Simulation summary

CaMg2Se3 (P-3m1)
functional: MACE-MPA-0+D3(BJ) (machine-learned potential)
heat of formation: -1.58 eV per atom

Hf3Se4Te2 (P-3m1)
functional: r²SCAN+D3(BJ)
heat of formation: -1.35 eV per atom

RuPdP (F-43m)
functional: DFT (PBEsol)
heat of formation: -0.53 eV per atom

GaBr2I (P63/mmc)
functional: r2SCAN meta-GGA
heat of formation: -0.40 eV per atom

Ni2Cu3 (R-3m)
functional: TM
remark: doubtful: it includes the strain energy of another functional's geometry
heat of formation: 0.01 eV per atom

ZrMo3B4 (Pmm2)
functional: r2SCAN meta-GGA
heat of formation: -0.60 eV per atom

Zr2S3Te (P3m1)
functional: DFT-LDA
remark: doubtful: it includes the strain energy of another functional's geometry
heat of formation: -1.45 eV per atom

NiAgTe (F-43m)
functional: DFT (PBEsol)
heat of formation: -0.04 eV per atom

CsLi2VO4 (I-42m)
functional: BLYP
remark: doubtful: it includes the strain energy of another functional's geometry
heat of formation: -2.31 eV per atom

NaHTe (P2_1/m)
functional: HSE06 hybrid DFT
heat of formation: -0.45 eV per atom

Cu2CdGeSeTe3 (Cm)
functional: HSE06 hybrid DFT
heat of formation: -0.34 eV per atom

AgGaSTe (Cc)
functional: OFR2
heat of formation: -0.41 eV per atom

TiNiCuAl (F-43m)
functional: DFT (PBEsol)
heat of formation: -0.50 eV per atom

Ag2Cu2TiS4 (I-42m)
functional: MACE-MPA-0 (machine-learned potential)
heat of formation: -0.56 eV per atom

Hg4ZnSe4Te (Imm2)
functional: r²SCAN+rVV10
heat of formation: -0.30 eV per atom

Mg2Pt4Zn2B (I4/mmm)
functional: PET-OMAD-S (machine-learned potential)
heat of formation: -0.58 eV per atom